Formula & Space group & System & Method & Near-Fermi-level density of states (DOS, window half-width ≈ 0.2 eV) [states/eV per atom] \\
\hline
As1 Sn3 Te2 & C2/m, no. 12 & (001) surface plane, 6.6 Å slab & r2SCAN+rVV10 & 0.370 \\
B2 Hf2 In1 & Cmmm, no. 65 & - & DFT (LDA) & 0.305 \\
Al8 Mo2 Nb1 & C2/m, no. 12 & (100) surface plane, 13.6 Å slab & DFT-r2SCAN & 0.347 \\
Ge1 Ti2 & I4/mcm, no. 140 & (101) surface plane, 11.7 Å slab & DFT-PBEsol & 0.798 \\